Calculated properties

DFT-PBEsol run on Ba2TlO3F [P4/nmm] finished: volume = 18.1 Å³/atom
DFT-PBEsol run on W2AlInO8 [Cm] finished: energy of formation = -2.20 eV/atom